{"compound": "amorphous Ta67La33 oxide", "method": "r²SCAN", "remark": "a learned potential made the glass", "dielectric constant κ (static)": 17.777}
{"compound": "amorphous aluminum lanthanum boron oxynitride (La/(Al+La+B) = 0.14, B/(Al+La+B) = 0.07, N/(N+O) = 0.1)", "method": "r²SCAN+rVV10", "remark": "a learned potential made the glass", "specific heat capacity in the harmonic approximation at 100 K [J/(g K)]": 0.206, "specific heat capacity in the harmonic approximation at 150 K [J/(g K)]": 0.339, "specific heat capacity in the harmonic approximation at 200 K [J/(g K)]": 0.454, "specific heat capacity in the harmonic approximation at 250 K [J/(g K)]": 0.548, "specific heat capacity in the harmonic approximation at 300 K [J/(g K)]": 0.623, "specific heat capacity in the harmonic approximation at 400 K [J/(g K)]": 0.727}
{"compound": "W₀.₇₉B₀.₂₁ amorphous alloy", "method": "r²SCAN", "remark": "a learned potential made the glass", "specific heat capacity in the harmonic approximation at 100 K [J/(g K)]": 0.0971, "specific heat capacity in the harmonic approximation at 150 K [J/(g K)]": 0.120, "specific heat capacity in the harmonic approximation at 200 K [J/(g K)]": 0.134, "specific heat capacity in the harmonic approximation at 250 K [J/(g K)]": 0.143, "specific heat capacity in the harmonic approximation at 300 K [J/(g K)]": 0.149, "specific heat capacity in the harmonic approximation at 400 K [J/(g K)]": 0.156}
{"compound": "a-B₀.₆₇Si₀.₃₃O₁.₆₇", "method": "r²SCAN+rVV10", "remark": "a learned potential made the glass", "average Born effective charge of B [e]": 2.19, "average Born effective charge of O [e]": -1.53, "average Born effective charge of Si [e]": 3.22}
{"compound": "a-Te₀.₆₂Se₀.₃₃Ge₀.₀₅", "method": "r²SCAN+rVV10", "remark": "a learned potential made the glass", "specific heat capacity in the harmonic approximation at 100 K [J/(g K)]": 0.185, "specific heat capacity in the harmonic approximation at 150 K [J/(g K)]": 0.206, "specific heat capacity in the harmonic approximation at 200 K [J/(g K)]": 0.215, "specific heat capacity in the harmonic approximation at 250 K [J/(g K)]": 0.220, "specific heat capacity in the harmonic approximation at 300 K [J/(g K)]": 0.223, "specific heat capacity in the harmonic approximation at 400 K [J/(g K)]": 0.225}
{"compound": "amorphous indium gallium oxide (Ga/(In+Ga) = 0.25)", "method": "r²SCAN+rVV10", "remark": "a learned potential made the glass", "specific heat capacity in the harmonic approximation at 100 K [J/(g K)]": 0.173, "specific heat capacity in the harmonic approximation at 150 K [J/(g K)]": 0.250, "specific heat capacity in the harmonic approximation at 200 K [J/(g K)]": 0.309, "specific heat capacity in the harmonic approximation at 250 K [J/(g K)]": 0.352, "specific heat capacity in the harmonic approximation at 300 K [J/(g K)]": 0.383, "specific heat capacity in the harmonic approximation at 400 K [J/(g K)]": 0.422}
{"compound": "a-Te₀.₄₅S₀.₃₅P₀.₁₅Ge₀.₀₅", "method": "r²SCAN+rVV10", "remark": "a learned potential made the glass; the alloy has partly unmixed", "specific heat capacity in the harmonic approximation at 100 K [J/(g K)]": 0.209, "specific heat capacity in the harmonic approximation at 150 K [J/(g K)]": 0.249, "specific heat capacity in the harmonic approximation at 200 K [J/(g K)]": 0.273, "specific heat capacity in the harmonic approximation at 250 K [J/(g K)]": 0.287, "specific heat capacity in the harmonic approximation at 300 K [J/(g K)]": 0.297, "specific heat capacity in the harmonic approximation at 400 K [J/(g K)]": 0.308}
{"compound": "a-N-Si (45 at.% Si, balance N, density 3.076 g/cm³)", "method": "r²SCAN+rVV10", "remark": "a learned potential made the glass", "300 K min. thermal conductivity (Cahill-Pohl) [W/m-K]": 1.6, "Cahill–Pohl κ_min(T → ∞) [W/m-K]": 2.5, "compressional wave velocity [km/s]": 10.4, "transverse elastic wave velocity [km/s]": 5.98}
{"compound": "a-Se₀.₅₂Ge₀.₂₆S₀.₂₂", "method": "r²SCAN+rVV10", "remark": "a learned potential made the glass", "specific heat capacity in the harmonic approximation at 500 K [J/(g K)]": 0.361, "specific heat capacity in the harmonic approximation at 600 K [J/(g K)]": 0.364}
{"compound": "amorphous silicon-hydrogen (81 at.% Si and 19 at.% H, density 2.246 g/cm³)", "method": "r²SCAN+rVV10", "remark": "a learned potential made the glass; this method failed its lab check; its conductivities tend to be low", "harmonic Allen-Feldman heat conductivity at 300 K [W/m-K]": 0.617, "thermal diffusivity α at 300 K [mm²/s]": 0.352}
{"compound": "a-As₀.₄Te₀.₃₁Ge₀.₂₉", "method": "r²SCAN+rVV10", "remark": "a learned potential made the glass", "mass per unit volume [g/cm^3]": 5.224, "modulus of elasticity [GPa]": 30.678, "mean number of nearest neighbours": 2.997, "avg. bond length [Å]": 2.559, "formation energy E_f [eV per atom]": 0.087}
{"compound": "a-Se₀.₄₄Te₀.₃₇Ge₀.₁₉", "method": "r²SCAN with HSE06's shift", "remark": "a learned potential made the glass; this method failed a lab check: Tauc gap, between like materials", "computed Tauc gap [eV]": 0.990}
{"compound": "a-Hf₀.₅₆Al₀.₃₅Si₀.₀₉O₁.₈₂", "method": "r²SCAN+rVV10", "remark": "a learned potential made the glass", "specific heat capacity in the harmonic approximation at 100 K [J/(g K)]": 0.132, "specific heat capacity in the harmonic approximation at 150 K [J/(g K)]": 0.206, "specific heat capacity in the harmonic approximation at 200 K [J/(g K)]": 0.267, "specific heat capacity in the harmonic approximation at 250 K [J/(g K)]": 0.315, "specific heat capacity in the harmonic approximation at 300 K [J/(g K)]": 0.352, "specific heat capacity in the harmonic approximation at 400 K [J/(g K)]": 0.402}
{"compound": "amorphous silicon boron oxynitride (B/(Si+B) = 0.21, N/(N+O) = 0.24)", "method": "r²SCAN+rVV10", "remark": "a learned potential made the glass", "mass per unit volume [g/cm^3]": 2.251, "modulus of elasticity [GPa]": 79.556, "mean cation coordination number": 3.746, "avg. bond length [Å]": 1.613, "formation energy E_f [eV per atom]": -2.339}
{"compound": "a-O-La (40 at.% La, balance O)", "system": "substitutional Ba impurity at the La site (Ba_La)", "method": "HSE", "remark": "this method failed its lab check; a learned potential made the glass", "σ of ε(0/-1) − E_VBM over sites [eV]": 0.20}
{"compound": "non-crystalline Hf₁₈.₆Mg₁₀.₈Ta₆.₅O₆₄.₂", "method": "r²SCAN", "remark": "a learned potential made the glass", "dielectric constant κ (static)": 18.424}
{"compound": "a-Cu-Si (40 at.% Si, balance Cu)", "method": "r²SCAN", "remark": "a learned potential made the glass", "mass per unit volume [g/cm^3]": 6.181, "mean number of nearest neighbours": 10.31, "avg. bond length [Å]": 2.519, "formation energy E_f [eV per atom]": 0.108}
{"compound": "amorphous silicon aluminum oxynitride (Al/(Si+Al) = 0.23, N/(N+O) = 0.13)", "method": "HSE", "remark": "a learned potential made the glass", "computed Eg (with band tails) [eV]": 5.228}
{"compound": "a-InGaSnOx (In:Ga:Sn = 46:37:17)", "method": "r²SCAN+rVV10", "remark": "a learned potential made the glass", "volumetric mass density [g/cm^3]": 6.29}
{"compound": "a-Al₀.₄₃Ge₀.₄₂Si₀.₁Ga₀.₀₅O₁.₇₆", "method": "r²SCAN+rVV10", "remark": "a learned potential made the glass; this method failed its lab check; its conductivities tend to be low", "harmonic Allen-Feldman heat conductivity at 300 K [W/m-K]": 0.812, "thermal diffusivity α at 300 K [mm²/s]": 0.375}
{"compound": "a-Ge₀.₄₄S₀.₃Si₀.₁₃Te₀.₁₃", "method": "r²SCAN+rVV10", "remark": "a learned potential made the glass", "mass per unit volume [g/cm^3]": 3.950, "modulus of elasticity [GPa]": 37.437, "mean number of nearest neighbours": 3.157, "avg. bond length [Å]": 2.411, "formation energy E_f [eV per atom]": -0.149}
{"compound": "a-ZnInSnOx (Zn:In:Sn = 58:23:19)", "method": "r²SCAN+rVV10", "remark": "a learned potential made the glass; this method failed its lab check; its conductivities tend to be low", "κAF at 600 K [W/m-K]": 0.893}
{"compound": "a-O-Hf-Si (16.7 at.% Hf and 16.7 at.% Si, balance O)", "system": "substitutional As impurity at the Hf site (As_Hf), mean over sites", "method": "r²SCAN", "remark": "the same calculation in HSE06 failed its lab check; a learned potential made the glass", "(+1/0) defect level above the top of the valence band [eV]": 1.86, "(0/−1) defect level above the top of the valence band [eV]": 1.07, "(+1/−1) defect level above the top of the valence band [eV]": 1.46}
{"compound": "amorphous Si91Mg9 oxynitride with 82% N", "method": "r²SCAN+rVV10", "remark": "a learned potential made the glass; this method failed its lab check; its conductivities tend to be low", "κAF at 600 K [W/m-K]": 1.67}
{"compound": "Ni₀.₅Al₀.₂₉B₀.₁₂Si₀.₀₉ amorphous alloy", "method": "r²SCAN", "remark": "a learned potential made the glass; some cells are partly ordered", "specific heat capacity in the harmonic approximation at 500 K [J/(g K)]": 0.573, "specific heat capacity in the harmonic approximation at 600 K [J/(g K)]": 0.583}
{"compound": "a-O-Y (40 at.% Y, balance O)", "system": "B interstitial (Bᵢ)", "method": "HSE", "remark": "this method missed its lab check; a learned potential made the glass; only 2 of 6 sites gave a value", "σ[ε_vert(+2→+1) − E_VBM] over sites [eV]": 0.21}
{"compound": "a-Zn₀.₆₇W₀.₂Ge₀.₁₃O₁.₅₃", "method": "r²SCAN+rVV10", "remark": "a learned potential made the glass", "300 K min. thermal conductivity (Cahill-Pohl) [W/m-K]": 0.78, "Cahill–Pohl κ_min(T → ∞) [W/m-K]": 0.85, "compressional wave velocity [km/s]": 4.15, "transverse elastic wave velocity [km/s]": 2.13}
{"compound": "amorphous Ge21Sn6Te38Se35", "method": "r²SCAN+rVV10", "remark": "a learned potential made the glass", "average Born effective charge of Ge [e]": 2.36, "average Born effective charge of Se [e]": -1.58, "average Born effective charge of Sn [e]": 2.99, "average Born effective charge of Te [e]": -0.26}
{"compound": "amorphous Hf42Si34Al24 oxide", "method": "r²SCAN+rVV10", "remark": "a learned potential made the glass", "specific heat capacity in the harmonic approximation at 500 K [J/(g K)]": 0.498, "specific heat capacity in the harmonic approximation at 600 K [J/(g K)]": 0.522}
{"compound": "amorphous Al55Si26B19 oxide", "method": "r²SCAN with HSE06's shift", "remark": "a learned potential made the glass", "computed Tauc gap [eV]": 6.330, "refractive index n at λ = 633 nm": 1.578}
{"compound": "a-Ti₀.₇₅Ta₀.₂₅O₂.₁₂", "method": "r²SCAN with HSE06's shift", "remark": "a learned potential made the glass", "computed Tauc gap [eV]": 4.151, "refractive index n at λ = 633 nm": 2.330}
{"compound": "a-O-Zr-Si (16.7 at.% Zr and 16.7 at.% Si, balance O)", "system": "N interstitial (Nᵢ), mean over sites", "method": "HSE", "remark": "this method missed its lab check; a learned potential made the glass", "Et − EV, vertical transition -1 → 0 [eV]": 0.87, "unrelaxed charge transition level, energy below E_CBM, -1 → 0 in the -1 geometry [eV]": 4.69, "Et − EV, vertical transition -2 → -1 [eV]": 0.82, "unrelaxed charge transition level, energy below E_CBM, -2 → -1 in the -2 geometry [eV]": 4.74, "Et − EV, vertical transition -2 → -3 [eV]": 4.85, "unrelaxed charge transition level, energy below E_CBM, -2 → -3 in the -2 geometry [eV]": 0.72}